Relaxed structures from a DFT study of a Si vacancy near the interface of SiO2 on 4H-SiC(11-20)

They can include metastable forms and reference structures, such as a clean host or a free molecule. Learned potentials proposed many of the starting structures, and made any amorphous part.

A periodic cell (C80H4O57Si105, charge -1, net moment 1 μB), relaxed in r2SCAN:
246
Lattice="10.6618 0 0 0 10.0772 0 0.455 0.5969 26.1351" pbc="T T T"
C 8.102 2.118 0.518
Si 2.803 0.159 0.621
C 2.822 2.082 0.583
C 6.417 9.523 0.613
Si 8.118 0.215 0.713
Si 4.57 5.192 0.718
C 4.55 7.082 0.656
C 10.048 7.226 0.737
Si 6.342 7.628 0.661
Si 1.017 2.638 0.769
Si 6.328 2.728 0.767
C 0.931 4.534 0.773
C 6.335 4.601 0.808
Si 9.919 5.356 0.782
C 1.084 9.518 0.754
Si 1.173 7.673 0.888
Si 9.018 2.734 2.139
Si 0.125 0.175 2.225
Si 5.447 0.154 2.162
Si 3.695 2.673 2.187
C 3.683 4.556 2.235
C 7.269 7.112 2.215
Si 9.045 7.775 2.234
C 3.673 9.621 2.192
C 9.012 9.663 2.225
C 5.46 2.042 2.253
C 0.118 2.059 2.259
C 9.026 4.625 2.263
Si 1.91 5.166 2.288
Si 7.247 5.228 2.305
Si 3.718 7.716 2.252
C 1.981 7.037 2.368
C 2.792 2.063 3.737
C 8.132 2.092 3.717
C 6.355 9.62 3.72
Si 2.8 0.171 3.751
Si 8.126 0.199 3.761
Si 1.01 2.684 3.797
Si 6.348 2.687 3.784
C 1.016 4.566 3.814
C 6.348 4.576 3.804
Si 4.576 5.202 3.784
Si 9.909 5.216 3.807
C 4.61 7.103 3.772
C 9.914 7.119 3.779
Si 1.035 7.723 3.826
Si 6.378 7.736 3.765
C 1.026 9.613 3.762
Si 0.131 0.172 5.313
Si 5.463 0.171 5.289
C 0.126 2.063 5.324
C 5.463 2.064 5.312
Si 3.684 2.687 5.298
Si 9.014 2.698 5.298
C 3.686 4.577 5.315
C 9.017 4.585 5.325
Si 1.912 5.205 5.343
Si 7.241 5.211 5.334
C 1.92 7.102 5.346
C 7.253 7.108 5.302
Si 3.699 7.727 5.314
Si 9.022 7.738 5.319
C 3.687 9.616 5.29
C 9.012 9.629 5.297
Si 2.797 0.172 6.843
Si 8.126 0.178 6.847
C 2.793 2.066 6.833
C 8.125 2.071 6.837
C 4.585 7.103 6.84
Si 6.36 7.728 6.845
C 1.018 9.62 6.849
C 6.351 9.617 6.827
Si 1.015 2.691 6.87
Si 6.346 2.695 6.864
C 1.018 4.579 6.867
C 6.357 4.583 6.854
Si 4.582 5.206 6.863
Si 9.906 5.213 6.867
C 9.912 7.111 6.851
Si 1.026 7.731 6.874
C 5.455 2.058 8.388
C 10.786 2.07 8.408
Si 3.683 2.692 8.384
Si 9.008 2.697 8.398
C 3.68 4.58 8.387
C 9.022 4.583 8.39
Si 1.913 5.209 8.407
Si 7.248 5.212 8.421
C 1.917 7.106 8.397
C 7.25 7.107 8.372
Si 3.693 7.724 8.382
Si 9.021 7.734 8.394
C 3.681 9.613 8.376
C 9.013 9.622 8.381
Si 5.456 10.252 8.377
Si 10.789 10.254 8.399
C 6.285 4.528 9.816
C 2.786 2.06 9.909
C 8.117 2.065 9.928
C 1.034 4.583 9.94
Si 4.593 5.204 9.947
Si 9.902 5.215 9.932
C 4.584 7.099 9.902
C 9.926 7.108 9.917
Si 1.032 7.729 9.937
Si 6.357 7.726 9.903
C 1.014 9.622 9.934
C 6.338 9.627 9.911
Si 2.792 10.245 9.924
Si 8.119 10.252 9.927
Si 1.011 2.697 9.962
Si 6.346 2.704 9.958
Si 3.672 2.682 11.446
C 7.285 7.325 11.435
Si 3.704 7.71 11.437
C 5.44 2.059 11.486
C 10.775 2.079 11.52
Si 8.981 2.708 11.474
C 9.183 4.531 11.466
C 3.688 4.561 11.469
Si 1.926 5.207 11.491
C 1.926 7.104 11.466
Si 9.069 7.732 11.465
C 3.675 9.6 11.461
C 9.017 9.632 11.459
Si 5.441 10.251 11.464
Si 10.787 10.265 11.484
C 2.737 2.035 12.929
C 4.645 7.029 12.906
C 8.079 2.04 13.005
Si 6.324 2.69 13.045
Si 4.613 5.147 13.004
Si 9.936 5.231 12.983
C 9.956 7.114 13.016
Si 1.071 7.741 13.021
Si 6.376 7.728 12.97
C 1 9.618 13.021
C 6.297 9.633 13.006
Si 2.767 10.233 13
Si 8.08 10.226 12.994
Si 1.017 2.73 13.071
C 1.086 4.626 13.073
C 6.301 4.496 13.173
Si 8.965 2.735 14.445
Si 3.855 7.669 14.404
Si 3.566 2.598 14.458
C 9.037 4.61 14.497
Si 7.276 5.285 14.493
C 2.07 7.205 14.545
C 7.259 7.152 14.509
Si 9.013 7.699 14.534
C 3.721 9.512 14.49
C 8.985 9.554 14.476
Si 10.692 10.218 14.52
C 5.346 2.019 14.591
C 10.713 2.036 14.594
C 3.712 4.501 14.612
Si 1.99 5.321 14.62
Si 5.447 10.215 14.602
H 8.489 9.934 15.377
H 2.863 2.085 15.651
O 4.75 7.253 15.749
O 3.055 9.479 15.818
O 5.503 2.711 15.879
O 0.954 5.065 15.853
O 6.457 5.05 15.92
Si 10.006 5.314 15.925
O 9.693 6.927 15.869
O 6.195 9.447 15.857
O 0.555 9.469 15.879
O 8.444 2.336 15.974
O 0.333 2.43 16.007
Si 5.014 4.302 15.982
Si 6.293 7.797 15.975
Si 1.779 8.408 15.96
Si 9.675 2.808 16.945
O 9.596 4.425 17.24
O 4.361 4.609 17.429
O 6.932 7.479 17.447
O 1.659 7.611 17.357
O 9.671 2.062 18.349
Si 1.735 7.787 18.95
Si 7.164 8.123 18.919
Si 4.561 4.268 18.978
O 8.611 8.871 18.982
O 3.317 8.013 19.231
O 5.862 9.067 19.161
O 4.036 2.788 19.287
O 6.124 4.328 19.371
O 0.641 8.917 19.37
O 3.685 10.413 19.634
O 1.399 6.467 19.84
Si 9.312 2.109 19.915
O 3.74 5.287 19.907
Si 4.408 9.015 19.86
Si 9.84 9.207 20.005
Si 3.307 1.742 20.242
O 1.719 2.013 20.242
O 7.761 2.443 20.172
O 7.195 7.09 20.16
O 9.693 0.659 20.476
O 10.165 3.204 20.741
Si 6.877 3.696 20.655
Si 2.465 5.698 20.798
Si 0.989 2.982 21.311
O 7.748 4.864 21.337
O 1.733 4.409 21.424
O 9.728 8.395 21.392
O 4.605 8.643 21.422
Si 7.179 6.347 21.594
O 3.721 1.784 21.803
O 5.81 3.252 21.763
O 3.023 6.609 22.023
O 5.661 6.348 22.173
Si 4.415 7.362 22.389
Si 5.002 2.209 22.67
O 8.113 6.997 22.744
O 1.014 2.293 22.788
Si 8.991 8.35 22.82
O 5.904 0.923 22.983
O 7.994 9.578 23.128
Si 7.195 0.662 23.921
O 8.08 2.027 23.925
O 4.413 7.888 23.913
O 4.535 2.897 24.042
O 10.043 3.772 24.046
O 10.136 8.279 23.968
Si 0.86 3.129 24.163
O 2.226 4.018 24.337
O 7.595 4.562 24.431
Si 8.645 3.304 24.747
Si 3.639 3.666 25.126
Si 3.964 8.351 25.382
Si 10.303 8.98 25.408
O 6.476 10.472 25.377
O 4.318 5.096 25.528
Si 7.767 5.796 25.502
O 7.447 7.421 25.461
O 0.968 9.957 25.525
O 3.871 9.991 25.478
O 9.148 10.116 25.523
O 0.76 2.451 25.634
H 6.016 2.887 25.736
O 9.378 5.655 25.676
O 2.473 7.745 25.701
H 1.914 5.528 26.039

A periodic cell (C80H4O57Si105, net moment 2 μB), relaxed in r2SCAN:
246
Lattice="10.6618 0 0 0 10.0772 0 0.455 0.5969 26.1351" pbc="T T T"
C 8.102 2.119 0.515
Si 2.803 0.161 0.616
C 2.822 2.083 0.581
C 6.417 9.524 0.608
Si 8.118 0.217 0.706
Si 4.57 5.193 0.711
C 4.55 7.083 0.655
C 10.049 7.227 0.734
Si 6.342 7.629 0.654
Si 1.018 2.639 0.763
Si 6.329 2.729 0.76
C 0.932 4.535 0.77
C 6.335 4.601 0.804
Si 9.919 5.358 0.775
C 1.085 9.519 0.751
Si 1.173 7.675 0.882
Si 9.019 2.735 2.13
Si 0.124 0.177 2.219
Si 5.447 0.155 2.155
C 5.46 2.043 2.25
Si 3.696 2.674 2.18
C 3.683 4.557 2.232
C 7.269 7.113 2.213
Si 3.718 7.718 2.245
Si 9.045 7.777 2.227
C 3.673 9.622 2.19
C 9.013 9.664 2.222
C 0.118 2.061 2.257
C 9.026 4.626 2.259
Si 1.91 5.168 2.281
Si 7.247 5.229 2.296
C 1.981 7.038 2.366
Si 2.8 0.172 3.743
C 2.793 2.064 3.735
C 8.132 2.094 3.715
C 6.356 9.621 3.717
Si 8.126 0.2 3.753
Si 1.011 2.686 3.79
Si 6.349 2.687 3.775
C 1.016 4.567 3.811
C 6.348 4.577 3.8
Si 4.576 5.204 3.775
Si 9.909 5.218 3.797
C 4.61 7.104 3.77
C 9.914 7.12 3.777
Si 1.035 7.725 3.818
Si 6.378 7.737 3.756
C 1.026 9.615 3.759
Si 0.132 0.174 5.305
Si 5.463 0.171 5.279
C 0.127 2.064 5.322
C 5.463 2.064 5.309
Si 3.684 2.688 5.289
Si 9.015 2.699 5.288
C 3.686 4.578 5.312
C 9.018 4.586 5.322
Si 1.912 5.208 5.333
Si 7.242 5.213 5.32
C 1.921 7.104 5.344
C 7.253 7.109 5.3
Si 3.699 7.728 5.305
Si 9.023 7.74 5.31
C 3.687 9.617 5.288
C 9.012 9.631 5.295
Si 2.797 0.172 6.835
Si 8.127 0.178 6.838
C 2.793 2.067 6.832
C 8.126 2.072 6.836
C 6.354 4.58 6.845
C 4.585 7.104 6.839
C 9.913 7.112 6.849
Si 6.36 7.73 6.835
C 1.019 9.622 6.848
C 6.352 9.617 6.825
Si 1.016 2.691 6.861
Si 6.347 2.691 6.851
C 1.02 4.58 6.866
Si 4.579 5.209 6.851
Si 9.909 5.216 6.853
Si 1.028 7.734 6.866
C 5.453 2.055 8.383
C 10.787 2.072 8.407
Si 3.679 2.689 8.376
Si 9.011 2.695 8.387
C 3.68 4.578 8.385
C 9.023 4.585 8.386
Si 1.91 5.214 8.399
Si 7.256 5.218 8.384
C 1.918 7.109 8.397
C 7.253 7.107 8.371
Si 3.694 7.727 8.375
Si 9.025 7.738 8.385
C 3.681 9.614 8.376
C 9.014 9.624 8.38
Si 5.457 10.244 8.37
Si 10.791 10.255 8.392
C 6.266 4.506 9.764
C 2.787 2.063 9.909
C 8.118 2.063 9.926
Si 6.343 2.672 9.943
C 1.031 4.585 9.945
Si 4.572 5.214 9.938
Si 9.907 5.23 9.909
C 4.586 7.101 9.904
C 9.928 7.115 9.917
Si 1.037 7.736 9.934
Si 6.361 7.721 9.9
C 1.015 9.628 9.935
C 6.342 9.624 9.914
Si 2.793 10.246 9.92
Si 8.123 10.245 9.921
Si 1.011 2.698 9.955
Si 3.668 2.682 11.444
C 7.294 7.312 11.442
Si 3.705 7.716 11.437
C 5.441 2.06 11.487
C 10.774 2.09 11.521
Si 8.976 2.685 11.472
C 9.199 4.529 11.465
C 3.691 4.564 11.47
Si 1.924 5.215 11.489
C 1.928 7.109 11.468
Si 9.076 7.738 11.466
C 3.676 9.604 11.463
C 9.018 9.636 11.461
Si 5.443 10.245 11.463
Si 10.789 10.266 11.483
C 2.736 2.039 12.929
C 4.648 7.032 12.909
C 8.079 2.042 13.008
Si 4.586 5.16 13.011
Si 9.945 5.248 13.004
C 9.958 7.123 13.021
Si 1.076 7.748 13.024
Si 6.381 7.727 12.978
C 1.001 9.625 13.022
C 6.301 9.634 13.008
Si 2.768 10.236 13.001
Si 8.084 10.222 12.997
Si 1.016 2.733 13.076
Si 6.321 2.659 13.051
C 1.087 4.629 13.072
C 6.275 4.475 13.238
Si 3.857 7.676 14.412
Si 3.558 2.6 14.461
Si 8.969 2.736 14.454
C 9.037 4.615 14.502
Si 7.289 5.297 14.542
C 2.073 7.21 14.547
C 7.261 7.154 14.521
Si 9.018 7.705 14.545
C 3.721 9.519 14.494
C 8.986 9.559 14.481
Si 10.696 10.221 14.525
C 5.338 2.023 14.607
C 10.715 2.04 14.598
C 3.716 4.5 14.619
Si 1.99 5.332 14.627
Si 5.448 10.212 14.608
H 8.492 9.94 15.383
H 2.854 2.091 15.655
O 4.754 7.255 15.75
O 3.058 9.482 15.819
O 5.492 2.702 15.891
O 6.45 5.029 15.936
O 0.958 5.063 15.855
Si 10.012 5.316 15.941
O 9.699 6.928 15.872
O 0.559 9.471 15.879
O 6.198 9.452 15.86
O 8.442 2.341 15.975
O 0.329 2.435 16.007
Si 5 4.294 16.012
Si 6.293 7.805 15.994
Si 1.782 8.411 15.975
Si 9.673 2.804 16.957
O 9.594 4.423 17.242
O 4.342 4.607 17.444
O 6.938 7.475 17.45
O 1.657 7.605 17.358
O 9.667 2.054 18.353
Si 7.165 8.121 18.932
Si 4.551 4.264 19
Si 1.734 7.784 18.959
O 8.611 8.867 18.98
O 3.318 8.011 19.223
O 5.858 9.061 19.153
O 4.022 2.785 19.288
O 6.119 4.32 19.365
O 0.638 8.914 19.364
O 3.684 10.409 19.631
O 1.397 6.463 19.843
Si 9.308 2.102 19.925
O 3.738 5.29 19.919
Si 4.407 9.012 19.861
Si 9.839 9.2 20.009
Si 3.298 1.734 20.247
O 1.711 2.005 20.244
O 7.756 2.438 20.167
O 7.193 7.085 20.165
O 9.69 0.652 20.479
O 10.16 3.199 20.742
Si 6.872 3.69 20.654
Si 2.458 5.695 20.81
Si 0.985 2.975 21.314
O 7.744 4.857 21.335
O 1.729 4.402 21.427
O 9.726 8.383 21.39
O 4.605 8.636 21.419
Si 7.176 6.339 21.601
O 3.714 1.775 21.806
O 5.798 3.247 21.755
O 3.016 6.61 22.031
O 5.656 6.341 22.175
Si 4.413 7.358 22.39
Si 4.998 2.202 22.668
O 8.111 6.99 22.749
O 1.01 2.285 22.79
Si 8.99 8.343 22.82
O 5.904 0.919 22.978
O 7.995 9.573 23.126
Si 7.195 0.659 23.915
O 8.08 2.024 23.921
O 4.417 7.889 23.912
O 4.536 2.893 24.041
O 10.043 3.772 24.044
O 10.137 8.275 23.966
Si 0.859 3.126 24.162
O 2.225 4.015 24.337
O 7.593 4.561 24.427
Si 8.645 3.303 24.739
Si 3.639 3.666 25.12
Si 3.964 8.353 25.378
Si 10.304 8.981 25.402
O 6.476 10.472 25.374
O 4.316 5.096 25.525
Si 7.767 5.797 25.494
O 7.448 7.421 25.458
O 0.971 9.956 25.523
O 3.873 9.992 25.477
O 9.151 10.116 25.521
O 0.757 2.45 25.635
H 6.014 2.884 25.732
O 9.377 5.655 25.672
O 2.474 7.745 25.7
H 1.914 5.529 26.035

A periodic cell (C80H4O57Si105, charge -2, net moment 2 μB), relaxed in r2SCAN:
246
Lattice="10.6618 0 0 0 10.0772 0 0.455 0.5969 26.1351" pbc="T T T"
C 8.101 2.119 0.514
Si 2.803 0.158 0.621
C 2.821 2.082 0.579
C 6.416 9.524 0.611
Si 8.117 0.215 0.713
Si 4.569 5.192 0.717
C 4.55 7.082 0.653
C 10.048 7.226 0.733
Si 6.342 7.628 0.659
Si 1.016 2.638 0.768
Si 6.327 2.729 0.765
C 0.93 4.535 0.769
C 6.335 4.601 0.801
Si 9.918 5.356 0.781
C 1.084 9.518 0.752
Si 1.173 7.673 0.888
Si 9.018 2.734 2.14
Si 0.125 0.175 2.227
Si 5.446 0.155 2.163
C 5.459 2.043 2.247
Si 3.694 2.673 2.188
C 3.682 4.557 2.23
C 7.268 7.112 2.209
Si 9.045 7.775 2.235
C 3.672 9.621 2.189
C 9.012 9.663 2.222
C 0.117 2.06 2.255
C 9.025 4.626 2.257
Si 1.909 5.165 2.288
Si 7.245 5.228 2.301
Si 3.718 7.716 2.253
C 1.981 7.037 2.365
C 2.791 2.063 3.733
C 8.13 2.093 3.712
C 6.355 9.62 3.715
Si 2.799 0.171 3.753
Si 8.125 0.2 3.762
Si 1.009 2.684 3.799
Si 6.347 2.688 3.784
C 1.015 4.566 3.809
C 6.347 4.577 3.792
Si 4.576 5.202 3.784
Si 9.908 5.217 3.807
C 4.61 7.103 3.768
C 9.914 7.12 3.775
Si 1.034 7.723 3.828
Si 6.378 7.736 3.766
C 1.025 9.613 3.758
Si 0.13 0.173 5.316
Si 5.463 0.173 5.292
C 0.125 2.063 5.32
C 5.462 2.065 5.305
Si 3.683 2.688 5.3
Si 9.013 2.699 5.301
C 3.685 4.578 5.309
C 9.016 4.585 5.318
Si 1.911 5.205 5.345
Si 7.238 5.211 5.33
C 1.92 7.102 5.342
C 7.252 7.109 5.295
Si 3.699 7.726 5.317
Si 9.021 7.738 5.321
C 3.686 9.616 5.287
C 9.011 9.63 5.293
Si 2.797 0.173 6.847
Si 8.123 0.179 6.85
C 2.792 2.066 6.829
C 8.124 2.072 6.833
C 6.36 4.585 6.833
C 4.584 7.103 6.837
C 9.911 7.111 6.846
Si 6.36 7.729 6.848
C 1.017 9.62 6.846
C 6.349 9.618 6.822
Si 1.015 2.692 6.873
Si 6.344 2.701 6.866
C 1.015 4.579 6.862
Si 4.585 5.203 6.866
Si 9.902 5.212 6.868
Si 1.025 7.73 6.877
C 5.456 2.06 8.384
C 10.787 2.069 8.405
Si 3.688 2.697 8.387
Si 9.007 2.7 8.402
C 3.677 4.582 8.383
C 9.02 4.583 8.382
Si 1.919 5.207 8.408
Si 7.23 5.205 8.429
C 1.916 7.106 8.394
C 7.249 7.108 8.364
Si 3.695 7.723 8.387
Si 9.015 7.731 8.396
C 3.681 9.613 8.372
C 9.011 9.622 8.378
Si 5.457 10.258 8.382
Si 10.787 10.254 8.402
C 6.312 4.557 9.822
C 2.788 2.06 9.908
C 8.116 2.067 9.924
C 1.038 4.583 9.937
Si 4.629 5.198 9.947
Si 9.903 5.214 9.927
C 4.583 7.099 9.898
C 9.925 7.108 9.914
Si 1.03 7.727 9.939
Si 6.363 7.711 9.914
C 1.014 9.621 9.932
C 6.336 9.623 9.907
Si 2.793 10.246 9.927
Si 8.112 10.253 9.929
Si 1.014 2.698 9.964
Si 6.349 2.747 9.958
Si 3.682 2.687 11.449
C 7.283 7.284 11.43
Si 3.708 7.705 11.438
C 5.447 2.069 11.483
C 10.775 2.077 11.518
Si 8.976 2.701 11.476
C 9.205 4.523 11.461
C 3.701 4.562 11.47
Si 1.938 5.204 11.493
C 1.926 7.103 11.465
Si 9.05 7.723 11.463
C 3.676 9.6 11.459
C 9.014 9.629 11.456
Si 5.446 10.26 11.464
Si 10.781 10.263 11.484
C 2.738 2.035 12.932
C 4.641 7.022 12.907
C 8.074 2.039 13.005
Si 4.637 5.132 13.025
Si 9.93 5.231 12.99
C 9.949 7.112 13.016
Si 1.065 7.737 13.02
Si 6.38 7.705 12.957
C 0.997 9.616 13.02
C 6.295 9.622 13.003
Si 2.767 10.233 12.997
Si 8.071 10.225 12.991
Si 1.019 2.73 13.07
Si 6.317 2.72 13.061
C 1.083 4.625 13.073
C 6.297 4.495 13.231
Si 8.959 2.736 14.442
Si 3.851 7.664 14.397
Si 3.568 2.599 14.466
C 9.031 4.607 14.504
Si 7.247 5.269 14.512
C 7.252 7.148 14.513
C 2.063 7.202 14.544
Si 9 7.694 14.531
C 3.718 9.505 14.484
C 8.98 9.551 14.473
Si 10.686 10.216 14.516
C 5.343 2.005 14.587
C 10.71 2.034 14.592
C 3.692 4.503 14.623
Si 1.986 5.314 14.627
Si 5.443 10.211 14.598
H 8.482 9.933 15.371
H 2.863 2.078 15.655
O 4.738 7.256 15.753
O 3.048 9.482 15.814
O 5.532 2.727 15.86
O 0.943 5.073 15.862
Si 9.995 5.314 15.924
O 9.683 6.928 15.875
Si 1.775 8.41 15.948
O 6.185 9.443 15.86
O 0.549 9.469 15.88
O 8.446 2.329 15.977
O 0.335 2.429 16.007
Si 5.039 4.316 15.957
O 6.47 5.097 15.995
Si 6.286 7.791 15.966
Si 9.677 2.81 16.936
O 9.594 4.423 17.247
O 4.353 4.588 17.415
O 1.659 7.622 17.356
O 6.922 7.498 17.453
O 9.675 2.062 18.347
Si 1.736 7.791 18.943
Si 7.16 8.141 18.914
Si 4.562 4.261 18.956
O 8.609 8.888 18.988
O 3.321 8.003 19.239
O 5.861 9.088 19.177
O 4.067 2.772 19.288
O 6.12 4.343 19.373
O 0.646 8.923 19.376
O 3.655 10.403 19.645
O 1.395 6.473 19.838
Si 9.313 2.115 19.907
O 3.725 5.264 19.896
Si 4.403 9.018 19.862
Si 9.843 9.217 20.003
Si 3.31 1.747 20.239
O 1.725 2.039 20.236
O 7.762 2.451 20.17
O 7.195 7.108 20.161
O 9.698 0.67 20.481
Si 6.876 3.705 20.648
O 10.161 3.211 20.74
Si 2.462 5.699 20.788
Si 0.986 2.994 21.308
O 7.749 4.872 21.33
O 1.72 4.424 21.433
O 9.731 8.404 21.391
O 4.602 8.65 21.427
Si 7.181 6.356 21.587
O 3.724 1.787 21.801
O 5.816 3.259 21.765
O 3.028 6.607 22.013
O 5.663 6.354 22.171
Si 4.415 7.364 22.386
Si 5.005 2.214 22.666
O 8.116 7.001 22.74
O 1.014 2.296 22.783
Si 8.992 8.354 22.817
O 5.907 0.928 22.98
O 7.993 9.581 23.126
Si 7.197 0.666 23.92
O 8.083 2.029 23.921
O 4.409 7.886 23.911
O 4.535 2.898 24.039
O 10.044 3.773 24.043
O 10.136 8.283 23.966
Si 0.862 3.131 24.16
O 2.228 4.019 24.332
O 7.598 4.564 24.424
Si 8.647 3.305 24.747
Si 3.639 3.665 25.126
Si 3.962 8.35 25.383
Si 10.302 8.982 25.409
O 6.476 10.474 25.373
O 4.317 5.097 25.524
Si 7.766 5.798 25.499
O 7.446 7.422 25.455
O 0.966 9.959 25.522
O 3.87 9.991 25.475
O 9.147 10.117 25.52
O 0.761 2.452 25.629
H 6.019 2.89 25.73
O 9.378 5.658 25.671
O 2.47 7.747 25.698
H 1.913 5.529 26.036

A periodic cell (C80H4O57Si105, net moment 2 μB), relaxed in r2SCAN:
246
Lattice="10.6618 0 0 0 10.0772 0 0.455 0.5969 26.1351" pbc="T T T"
C 8.09 2.122 0.53
Si 2.79 0.164 0.621
C 2.811 2.088 0.588
C 6.404 9.527 0.621
Si 8.104 0.22 0.719
Si 4.558 5.198 0.73
C 4.536 7.086 0.662
C 10.032 7.23 0.748
Si 6.328 7.631 0.672
Si 1.006 2.643 0.772
Si 6.317 2.733 0.779
C 0.919 4.539 0.789
C 6.324 4.604 0.832
Si 9.906 5.361 0.797
C 1.07 9.522 0.759
Si 1.159 7.678 0.891
Si 9.006 2.738 2.145
Si 0.11 0.18 2.229
Si 5.432 0.159 2.168
Si 3.683 2.678 2.192
C 7.252 7.117 2.237
Si 9.029 7.78 2.245
C 3.658 9.626 2.199
C 8.997 9.667 2.236
C 5.447 2.048 2.268
C 0.105 2.065 2.267
C 3.67 4.562 2.252
C 9.012 4.63 2.282
Si 1.896 5.172 2.3
Si 7.234 5.233 2.328
Si 3.702 7.722 2.255
C 1.964 7.043 2.379
C 2.778 2.07 3.747
C 8.118 2.098 3.73
C 6.339 9.625 3.733
Si 2.784 0.177 3.752
Si 8.111 0.204 3.767
Si 0.996 2.69 3.802
Si 6.336 2.692 3.796
C 1.001 4.572 3.831
C 6.334 4.584 3.841
Si 4.561 5.209 3.798
Si 9.892 5.223 3.821
C 4.591 7.109 3.783
C 9.894 7.125 3.8
Si 1.016 7.729 3.833
Si 6.36 7.741 3.782
C 1.01 9.619 3.77
Si 0.115 0.178 5.315
Si 5.447 0.177 5.293
C 0.111 2.069 5.333
C 5.449 2.072 5.33
Si 3.669 2.693 5.302
Si 9 2.703 5.303
C 3.673 4.583 5.335
C 9.002 4.59 5.349
C 7.229 7.115 5.338
Si 3.677 7.734 5.315
Si 9 7.744 5.337
C 3.67 9.623 5.297
C 8.995 9.634 5.31
Si 1.897 5.212 5.354
Si 7.225 5.219 5.375
C 1.898 7.108 5.361
Si 2.778 0.178 6.841
C 2.779 2.073 6.842
C 8.108 2.076 6.848
C 6.332 9.625 6.841
Si 8.109 0.182 6.851
Si 1.001 2.695 6.872
Si 6.332 2.703 6.873
C 1.011 4.583 6.889
C 6.337 4.592 6.927
Si 4.56 5.215 6.879
Si 9.894 5.22 6.881
C 4.555 7.109 6.851
C 9.882 7.116 6.882
Si 0.997 7.736 6.881
Si 6.33 7.737 6.876
C 1 9.625 6.856
C 5.44 2.085 8.405
C 10.771 2.072 8.413
Si 3.663 2.698 8.386
Si 8.997 2.696 8.395
C 3.689 4.584 8.426
C 9.004 4.585 8.403
Si 1.887 5.217 8.434
C 1.866 7.111 8.418
C 7.222 7.114 8.436
Si 3.652 7.732 8.375
Si 8.989 7.742 8.425
C 3.664 9.622 8.378
C 8.997 9.626 8.39
Si 5.438 10.267 8.374
Si 10.773 10.256 8.398
Si 7.243 5.219 8.479
C 2.766 2.065 9.908
C 8.109 2.062 9.93
C 4.546 7.097 9.878
Si 6.28 7.784 9.936
C 0.995 9.625 9.938
C 6.327 9.66 9.905
Si 2.775 10.247 9.919
Si 8.112 10.255 9.925
Si 0.99 2.7 9.96
Si 6.34 2.683 9.96
C 0.968 4.589 9.97
Si 4.614 5.209 9.968
Si 9.824 5.217 9.961
C 9.827 7.114 9.992
Si 0.983 7.735 9.965
C 6.45 4.588 10.111
Si 3.658 2.68 11.434
Si 3.706 7.715 11.414
C 3.679 9.604 11.447
Si 5.44 10.263 11.449
C 5.432 2.065 11.487
C 10.76 2.092 11.52
Si 8.977 2.683 11.472
C 3.681 4.56 11.453
C 8.822 4.584 11.458
C 7.248 4.768 11.459
Si 1.915 5.213 11.475
C 1.929 7.105 11.459
C 9.007 9.654 11.464
Si 10.781 10.268 11.48
Si 8.995 7.78 11.587
C 6.489 4.569 12.812
C 4.758 7.034 12.815
Si 6.556 7.754 12.763
C 2.732 2.03 12.909
Si 4.668 5.159 12.925
C 6.343 9.635 12.947
C 8.093 2.045 13.011
Si 6.346 2.677 13.025
C 1.057 4.616 13.025
Si 9.907 5.23 12.952
C 9.993 7.109 13.038
Si 1.1 7.742 13.012
C 1.008 9.619 13.007
Si 2.775 10.228 12.984
Si 8.103 10.242 13.001
Si 1.016 2.724 13.065
Si 3.944 7.663 14.332
Si 3.584 2.591 14.418
Si 7.335 5.298 14.368
C 7.308 7.148 14.418
Si 8.987 2.728 14.451
C 3.771 4.493 14.53
C 9.062 4.602 14.474
C 2.149 7.195 14.495
Si 9.054 7.699 14.545
C 3.76 9.506 14.452
C 9.01 9.557 14.481
Si 5.484 10.202 14.547
Si 10.723 10.21 14.519
C 5.37 2.03 14.558
C 10.732 2.029 14.595
Si 2.017 5.324 14.56
H 8.523 9.937 15.387
H 2.875 2.11 15.619
O 6.451 4.951 15.693
O 4.809 7.234 15.684
O 0.991 5.061 15.797
O 0.619 9.438 15.846
O 6.24 9.442 15.796
O 3.124 9.457 15.787
O 5.447 2.662 15.887
Si 5.007 4.272 15.944
Si 10.041 5.312 15.908
O 9.717 6.921 15.877
Si 6.342 7.793 15.906
Si 1.853 8.386 15.937
O 8.46 2.347 15.973
O 0.351 2.425 16.003
Si 9.697 2.806 16.949
O 9.636 4.427 17.217
O 1.706 7.586 17.325
O 4.434 4.645 17.395
O 6.978 7.452 17.373
O 9.678 2.067 18.349
Si 1.734 7.784 18.926
Si 7.178 8.079 18.874
Si 4.578 4.299 18.961
O 8.609 8.852 18.956
O 5.865 9 19.1
O 3.292 8.08 19.226
O 3.939 2.868 19.264
O 0.616 8.892 19.319
O 6.14 4.279 19.352
O 3.818 10.475 19.598
O 1.419 6.454 19.806
Si 4.433 9.029 19.841
Si 9.33 2.103 19.922
O 3.803 5.378 19.858
Si 9.832 9.191 19.986
O 7.209 7.043 20.113
Si 3.317 1.756 20.228
O 7.781 2.432 20.189
O 1.714 1.932 20.253
O 9.699 0.644 20.456
O 10.195 3.198 20.732
Si 6.887 3.681 20.66
Si 2.502 5.701 20.76
Si 1.022 2.96 21.296
O 1.817 4.367 21.345
O 7.749 4.856 21.336
O 9.727 8.395 21.382
O 4.619 8.654 21.403
Si 7.181 6.344 21.574
O 3.721 1.803 21.79
O 5.811 3.25 21.762
O 3.028 6.613 21.999
O 5.663 6.36 22.152
Si 4.417 7.373 22.374
Si 4.996 2.215 22.673
O 8.105 7.007 22.723
O 1.025 2.314 22.79
Si 8.985 8.357 22.811
O 5.89 0.925 22.993
O 7.99 9.586 23.127
Si 7.184 0.663 23.926
O 8.064 2.031 23.938
O 4.397 7.893 23.903
O 4.522 2.908 24.041
O 10.029 3.774 24.049
O 10.122 8.282 23.97
Si 0.851 3.143 24.166
O 2.213 4.038 24.349
O 7.579 4.567 24.448
Si 8.633 3.308 24.753
Si 3.628 3.676 25.128
Si 3.951 8.352 25.377
Si 10.287 8.982 25.41
O 6.464 10.467 25.384
O 4.31 5.102 25.542
Si 7.756 5.798 25.521
O 7.44 7.422 25.478
O 0.954 9.958 25.532
O 3.858 9.992 25.482
O 9.135 10.118 25.532
O 0.751 2.46 25.637
O 9.366 5.65 25.694
O 2.461 7.747 25.709
H 6.001 2.889 25.751
H 1.9 5.536 26.055
